Computed values

Q: What does DD-r²SCANH give for trigonal AlGa₇Te₃Se₅ (P3m1)?
A: The calculated largest gap near EF is 1.596 eV and the calculated highest occupied to lowest unoccupied eigenvalue gap is 1.596 eV.